First-principles data

According to HSE06 on r2SCAN geometries, an O atom (bonded to 2 In and 2 Zn; 3.04 Å from the defect) at an O vacancy holding one H (charge +1; as H on metal; the missing O was bonded to 1 In and 2 Ga; nearest metals Ga at 1.9 Å, Ga at 2.1 Å, In at 2.3 Å, Zn at 2.8 Å and Zn at 3.1 Å) in am-InGaZnO4 (remark: such values missed their lab check; a learned potential made the glass; includes a lasting rearrangement of the glass) has a ¹⁷O NMR quadrupolar coupling parameter C_Q of 1.72 MHz. According to r2SCAN+rVV10, an unsupported (110) nanosheet comprising 6 cationic layers of t-Hf0.5Zr0.5O2 (P42/nmc) (indexed on a 3.6 × 3.6 × 5.2 Å cell, Hf and Zr in alternate planes, 1×2 cell, bare, held to its symmetry) (remark: not checked against measurements; keeps its phase only while its symmetry is held) has an average bond length d_avg of surface O coordinated to 2 metal atoms of 1.98 Å, a mean QTAIM charge of surface O with 2 nearest-neighbour cations of -1.23 e, an average bond length d_avg of surface O coordinated to 4 metal atoms of 2.26 Å and a mean QTAIM charge of surface O with 4 nearest-neighbour cations of -1.38 e. According to harmonic transition-state theory on rev-vdW-DF2, the reaction HCN* → CN* + H* on Si-terminated MnP-type RhSi(011) (axes b < a < c) (remark: this method missed its lab check on barriers) has a log10 k_fwd (s⁻¹) at 200 °C of 4.3, a log10 k_fwd (s⁻¹) at 300 °C of 5.9, a log10 k_fwd (s⁻¹) at 400 °C of 7.0, a log10 kb (s⁻¹ per site, unit coverages) at 300 °C of 4.3 and a log10 of the reactive sticking coefficient at 300 °C of -2.1. At the ωB97M-V//ωB97X-D3(BJ) level, gaseous Co(SiCl3)⁻ (quartet, anion of: (trichlorosilyl)cobalt) (remark: the doublet is spin-contaminated, so the true gap may differ much; a ground state's spin is unsure) shows an Eel(doublet) − Eel(quartet) of -0.09 eV. At the optB88-vdW//r2SCAN+rVV10 level, the reaction [C2H3O]* + Ru(EtCp)2 → EtCp* + [C2H3O]Ru(EtCp)* (Ru(EtCp)2 = bis(ethylcyclopentadienyl)ruthenium) at a full inhibitor layer of acetic acid (bound by AcOH → C2H3O* + O* + ½ H2; 3.9 per nm²) on bare (110) face of molybdenum (1.54 nm² cell) (remark: not checked against measurements; a product has no bond to the surface, and might desorb) shows a reaction energy before product desorption, relative to the separated reactants of 0.89 eV. At the HSE06 ΔSCF on r2SCAN+rVV10 geometries level, a Si atom (bonded to 3 H and N; one of 3 alike) of intact adsorbed trisilylamine on dried amorphous SiO2 substrate with exposed, strained silicon sites and 1.4 × 10¹⁴ free OH groups per cm² (coverage 0.69 per nm²) (remark: not checked against measurements; one small patch, and a learned potential made the glass; the surface is metastable, as it has a lower form; at best metastable, as a reacted form is lower) shows a Si 2p3/2 CLS (reference: Si bonded to 3 H and N in SiH3(NSi2H6) gas) of 0.68 eV. At the rev-vdW-DF2 level, Cr(CO)6 adsorbed on bare RuAl(110) (coverage 1.00 per nm², intact) (remark: at best metastable, as a reacted form is lower in r2SCAN+rVV10) shows a shortest bond from adsorbate C to surface Ru of 2.12 Å. At the DD-PBE0 on HSE06 geometries level, the oxygen–carbon complex (O_i–C_N) in beta-trisilicon tetranitride (charge +2, spin 1/2, on the N site with 3 Si at a mean 1.73 Å, about C1 symmetry, nucleus: C with 1 O at 1.38 Å, 1 N at 1.46 Å and 1 Si at 1.85 Å, part of the defect and with the most spin) shows an isotropic ¹³C hyperfine coupling constant of 121 MHz, a ¹³C anisotropic hyperfine parameter b (A∥ = a + 2b) of 77.1 MHz and a Voronoi atomic spin population ρ of 0.697 electrons. At the PBEsol level, Hf-alloyed BaTiO3 perovskite with 5 Hf on the Ti sublattice per 8 formula units (one quasi-random cell, stress-free, space group Amm2) (remark: not checked against measurements; its symmetry isn't settled) shows a frequency of the lowest optical mode at Γ in the 40-atom cell without LO-TO splitting of 21 cm⁻¹ and a frequency of the hardest optical Γ mode in the 40-atom cell with no LO-TO correction of 852 cm⁻¹. At the HSE06 on r2SCAN geometries level, an O atom (bonded to 4 In; 3.91 Å from the defect) at interstitial H (charge +1; as a hydroxyl; nearest metals Ga at 2.5 Å, In at 2.7 Å, Ga at 2.9 Å, Ga at 3.2 Å and In at 3.2 Å) in amorphous In-Ga oxide (In:Ga = 3:1) (remark: such values missed their lab check; a learned potential made the glass) shows a ¹⁷O NMR quadrupolar coupling parameter C_Q of 3.08 MHz. According to ωB97M-V/C-PCM//B3LYP-D4 with no outer waters and a literature proton hydration energy, the aqueous equilibrium [MoO(OH)4]⁻ + Cl⁻ + H⁺ ⇌ [MoOCl(OH)3(H2O)]⁻ (remark: not checked against measurements, and ωB97M-V/SMD's mean absolute error on binding constants is 8.1 log units) has a log10 equilibrium constant (25 °C) of 3.8. According to transition-state theory on rev-vdW-DF2//r2SCAN+rVV10, the reaction O-H* + Ru(tmm)(CO)3 → O-Ru(CO)3(tmm·H)* (Ru(tmm)(CO)3 = tricarbonyl(trimethylenemethane)ruthenium) at a full inhibitor layer of 3-hexyne (bound by hexyne + H* → C6H11*; 2.7 per nm²), less one molecule per cell, on a-TiO2 (4.1 OH/nm²) (1.46 nm² cell, gas at 10 Pa) (remark: not checked against measurements; one patch of a glass that a learned potential made; the product can fall back, so it assumes a further step that takes 1 s; with estimated vibrations) has a log10(net TOF / s⁻¹) at 150 °C, without competing reactions of -8.7, a log10(net TOF / s⁻¹) at 250 °C, without competing reactions of -9.6 and a log10(net TOF / s⁻¹) at 350 °C, without competing reactions of -10.3.